| formula | space group | theory | nearest Co–P separation [Å] | d_min(P-P) [Å] |
|---|---|---|---|---|
| CoP3 | Im-3 | rev-vdW-DF2 | 2.219 | 2.256 |